Calculated properties

| Compound | Case | Method | Remark | Result |
|---|---|---|---|---|
| polar orthorhombic (Pca21) ZrO2 with Sc on 12.5% of the cation sites and compensating vacancies on 3.12% of the O sites | stress-free, one quasi-random Zr28Sc4O62 cell | r2SCAN meta-GGA | the polar phase is strongly distorted | average clamped static dielectric constant 30.2; clamped static relative permittivity along a (long axis) 21.6; κ along b (static, fixed strain) 27.8; static dielectric constant parallel to the polarization axis c at constant strain 41.4 |
| adsorption system of HNCO on hydroxylated Al2O3(0001) (α phase), 15.3 bridging OH nm^-2 | associative (non-dissociative) adsorption at 0.73 nm⁻² | r²SCAN+rVV10 | not checked against measurements | adsorption energy E_ads (negative = exothermic) -0.68 eV |
| gas-phase negative ion formation via e⁻ + PO(OH)2 → P(OH)2 + O⁻ | - | PBE0-D3(BJ)//ωB97X-D3(BJ) | not checked against measurements | thermodynamic energy threshold E_thr at 0 K 3.98 eV |
| clean Ru(10-10) | reaction SiMe3(NMe2) → SiMe3* + NMe2* (SiMe3(NMe2) = (dimethylamino)trimethylsilane), 0.92 nm² periodic slab model | optB88-vdW//r²SCAN+rVV10 | r2SCAN+rVV10 missed its lab check on barriers; its electronic state is in doubt; r2SCAN+rVV10's magnetism here may be an artefact | barrier height measured from the adsorbed state 1.20 eV; ΔE_TS (vs. separated reactants) -0.43 eV |